{"compound": "ordered Rb0.5K0.5TlBr0.5Cl1.5", "space_group": "Pm", "method": "r²SCAN", "highest phonon frequency at q = 0 for the cell used in the calculation [cm⁻¹]": 146.5, "excess enthalpy over a mechanical mixture of P2/m RbKTl2Cl4 and P2/m RbKTl2Br4 [meV atom⁻¹]": 1.538}
{"compound": "Sn7Ge", "space_group": "I-42m", "method": "PET-OMat-S (machine-learned potential)", "highest phonon frequency at q = 0 for the cell used in the calculation [cm⁻¹]": 144.6, "enthalpy of mixing ΔH_mix with respect to pure I41/amd tin and I41/amd germanium [meV atom⁻¹]": 2.317}
{"compound": "ordered Cs0.5K0.5HO", "space_group": "P1", "method": "GGA-PBEsol", "highest phonon frequency at q = 0 for the cell used in the calculation [cm⁻¹]": 3280}
{"compound": "Ca6HfO8", "space_group": "Fm-3m", "method": "r²SCAN", "highest phonon frequency at q = 0 for the cell used in the calculation [cm⁻¹]": 617.6}